compound & space group & system & theory & remark & result \\
\hline
ZnInGaO4 & R3m & Co on In's site, ordered model, charge +1, 1 unpaired electron, no free-carrier scattering, 1e20 defects/cm³, averaged over directions & r²SCAN + T-matrix and Boltzmann transport & this method missed its lab check on dopants that give free carriers; the defect's scattering is probably a little low; leaves out scattering by the defect's spin or reorientation; the change in the bonds probably reaches beyond the atoms calculated; the real, disordered material conducts heat much less well & κ_lat at room temperature with boundary scattering (L = 20 nm) 5.19 W m-1 K-1; κ_lat at room temperature with boundary scattering (L = 100 nm) 9.02 W m-1 K-1; κ_lat at room temperature with boundary scattering (L = 1000 nm) 15.1 W m-1 K-1 \\
wurtzite GaN & P63mc & Ce on Ga's site, charge +1, no free-carrier scattering, 1e20 defects/cm³, averaged over directions & HSE06 (partly with r²SCAN force constants) + T-matrix and Boltzmann transport & the same calculation in r2SCAN missed its lab check on dopants that give free carriers; the defect's scattering is probably a little low & lattice thermal conductivity κ_L at room temperature including only the force-constant perturbation of the defect 109 W m-1 K-1 \\
4H-SiC & P63mc & Ru on Si's site, 4H polytype, hexagonal (h) Si site, charge +1, 1 unpaired electron, no free-carrier scattering, 1e20 defects/cm³, averaged over directions & PBEsol (partly with r²SCAN force constants) + T-matrix and Boltzmann transport & the same calculation in r2SCAN missed its lab check on dopants that give free carriers; the defect's scattering is probably a little low; leaves out scattering by the defect's spin or reorientation; rough, as its electronic state depends on the k-points; the force constants are rough; sensitive to a small gap between the defect's levels & lattice thermal conductivity κ_L at room temperature including only the force-constant perturbation of the defect 281 W m-1 K-1 \\
diamond cubic Si & Fd-3m & substitutional Mn atom, charge +1, 2 unpaired electrons, no free-carrier scattering, 1e20 defects/cm³ & r²SCAN + T-matrix and Boltzmann transport & this method missed its lab check on dopants that give free carriers; leaves out scattering by the defect's spin or reorientation & κ_lat at room temperature with boundary scattering (L = 20 nm) 12.7 W m-1 K-1; κ_lat at room temperature with boundary scattering (L = 100 nm) 23.3 W m-1 K-1; κ_lat at room temperature with boundary scattering (L = 1000 nm) 36.9 W m-1 K-1 \\